{"compound": "PdPtAg2", "space_group": "F222", "method": "HISS", "calculated bandgap energy [eV]": 0.00}
{"compound": "CaGaGeH", "space_group": "P3m1", "system": "on the lattice of CaAlGeH", "method": "PBE0", "calculated bandgap energy [eV]": 1.58}